First-principles data

crystal	symmetry	method	result	experimental value
Ni$_{2}$Mn$_{3}$O$_{8}$	P6$_{3}$mc, no. 186	r2SCAN+U+rVV10	volume 10.0 Å^3/atom	-
Ho$_{2}$SBr$_{2}$	R$\bar{3}$m, no. 166	rev-vdW-DF2	volume 25.4 Å^3/atom	-
ordered Sn$_{0.5}$Ge$_{0.5}$Se	Pm, no. 6	r2SCAN+rVV10	formation energy -0.30 eV atom⁻¹	-
Ni$_{2}$TiO$_{4}$	Fd$\bar{3}$m, no. 227	r2SCAN+U	modulus of rigidity (G) 75 GPa; Young's modulus 199 GPa	-
Zr$_{4}$Fe$_{2}$N	Fd$\bar{3}$m, no. 227	r2SCAN meta-GGA	maximum atomic magnetic moment μ$_{max}$ 2.45 Bohr magnetons; magnetic polarization J 0.00 T; magnitude of the spin polarisation of the Fermi-level density of states 0.00 %; energy gain of the FM state over the most stable alternative spin configuration -38 meV per magnetic atom	-
GaAs (110) surface	-	r2SCAN meta-GGA	surface energy σ 0.72 J/m²	surface energy 0.87 J/m² ((110) face, fracture energy, fracture experiments)
GaTeCl	Pnnm, no. 58	BSE on r2SCAN	chlorine K-edge XANES linear dichroic signal 0.20 Mb; E$_{CBM}$ − E$_{peak}$ for the first Cl K-edge XANES peak (BSE) 0.9 eV	-
ScGe$_{2}$	Cmcm, no. 63	DFT (PBEsol)	magnetic moment per atom 0.00 μ_B/atom	-